DFT-HSE06 run on Ti4GaSn (P-6m2) finished: calculated electronic band gap = 0.00 eV
DFT-HSE06 run on Rb2Ag2ZrSe2Te2 (C2), neutral Se_{i}, 36-atom supercell, referenced to the pure elements finished: defect formation energy = 0.39 eV